First-principles data

RhCo2Al4 (R-3m) by optPBE-vdW → mean density of states in a window of roughly ±0.2 eV centred on E$_F$ 0.635 states/eV per atom
Ta2WMo2C5 (P3m1) by rSCAN → mean density of states in a window of roughly ±0.2 eV centred on E$_F$ 0.412 states/eV per atom
Zr2CoIr3In2 (C222) by HSEsol → mean density of states in a window of roughly ±0.2 eV centred on E$_F$ 0.199 states/eV per atom
Ni$_2$Ti (No. 227), +1.6% uniaxial strain along [001] by optB86b-vdW → mean density of states in a window of roughly ±0.2 eV centred on E$_F$ 1.421 states/eV per atom, strain energy 1.865 meV/atom, tension-positive uniaxial stress 3.015 GPa